Computed values

HfZrGeTiO8 (I-4)
functional: HSE
remark: doubtful: it includes the strain energy of another functional's geometry
energy of mixing from HfZr2TiO8 and HfGe2TiO8 in the I-4 structure: 41.88 meV/atom